DFT results

We ran rVV10 on C6H4ClNO2 in #1 and found that its lowest optical phonon at the zone centre (negative if imaginary) is 67.97 cm⁻¹.

We ran PBEsol on A-lanthanum oxide ([1-100]–[0001] shear strain: +3.6%) and found that its lowest optical phonon at the zone centre (negative if imaginary) is 103.7 cm⁻¹, its mean lattice thermal conductivity at 300 K is 3.633 W/(m K), its lattice thermal conductivity across the c axis at 300 K is 3.685 W/(m K), its lattice thermal conductivity along the c axis at 300 K is 3.528 W/(m K) and its mean lattice thermal conductivity at 300 K with a single isotope of each element is 3.634 W/(m K).